formula, symmetry, functional, energy of formation [eV/atom], experiment
orthorhombic Al2NiMg, Cmcm, r2SCAN meta-GGA, -0.4, -
triclinic BiSbCl4, P1, r²SCAN+rVV10, -1.0, -
Rb2SnP2, Ibam, r2SCAN meta-GGA, -0.5, -
YNi4As2, P42/mnm, r²SCAN+rVV10, -0.7, -
La4N2Se3, C2/c, r²SCAN+rVV10, -2.2, -
orthorhombic As4S, Pmma, r²SCAN+rVV10, 0.0, -
orthorhombic MgHSCl, Pmn21, r2SCAN meta-GGA, -1.3, -
HgSi2O4, R-3m, r2SCAN meta-GGA, -2.5, -
trigonal HfHg2Cl6, P312, r²SCAN+rVV10, -1.5, -
Pb2Pd5Se6, R-3m, r2SCAN meta-GGA, -0.4, -
hexagonal CsSb4O6Br, P6/mmm, r²SCAN+rVV10, -1.5, -
tetragonal Mo2ThSi2C, P4/mmm, r2SCAN meta-GGA, -0.5, -
tetragonal Cu2Ca3N3, I4/mmm, DFT (PBE), -0.5, -
monoclinic HoCCl, C2/m, r²SCAN+rVV10, -1.6, -
cubic Bi3PbAc4, Pm-3m, r²SCAN+rVV10, -1.1, -
monoclinic TiNi2Li2O5, C2/m, r²SCAN+U, -2.2, -
hexagonal NiTe, -, r²SCAN+rVV10, -0.2, formation enthalpy -0.197 eV/atom (298 K)
rhombohedral Sn2ZnSrO6, R3, HSE06 hybrid DFT, -1.9, -
LiAgV2O6, R3, r²SCAN+D4, -2.1, -
1T-RhTe2, P-3m1, r2SCAN meta-GGA, -0.4, -
hexagonal TcAs, P-62c, r2SCAN meta-GGA, -0.1, -
orthorhombic Pt3Ta, Pmma, r2SCAN meta-GGA, -0.8, -
LiTl2ScCl6, R-3, r²SCAN+rVV10, -2.0, -
half-Heusler ZnLiP, -, vdW-DF3-opt2, -0.6, -
hexagonal MoV3P4, P-6m2, r2SCAN meta-GGA, -0.8, -
RbNaHfO3, Cmcm, r2SCAN meta-GGA, -2.7, -
tetragonal CsCl3, I4/mcm, r²SCAN+rVV10, -1.3, -
AcCl3, P63/m, r²SCAN+rVV10, -3.0, -
orthorhombic Ga2CsGe3SiTe2, Amm2, r2SCAN meta-GGA, -0.3, -
orthorhombic WZr2O6F2, Cmm2, r²SCAN+rVV10, -3.3, -
NaCl-type SnS, -, vdW-DF-cx, -0.5, SnS (Pnma): formation enthalpy -100 kJ/mol (298 K)
hexagonal Ga2Zn3NiHf3, P-62m, r2SCAN meta-GGA, -0.5, -